GeBi2Te4 [#160] by rVV10 -> formation energy -0.2 eV per atom; vs experiment: GeBi2Te4 (R-3m): formation enthalpy -149.8 kJ/mol (298 K, EMF)